DFT results

When Mo4RhPt2Ni (Amm2, No. 38) is calculated with MACE-MPA-0 (machine-learned potential), the minimum optical phonon frequency ω_min at the Γ point (imaginary modes negative) is 67.07 cm^-1.
We ran HSE06+D3(BJ) on C6H14N2Te10 (P-1, No. 2) and found that its theoretical minimum direct band gap is 1.562 eV.
We ran HISS on Cu9Zn2Ge (P4/mmm) and found that its theoretical energy gap is 0.00 eV.
When Ag2InAsSe4 (I-4) is calculated with MS2, the electron effective mass m* is 0.40 mₑ.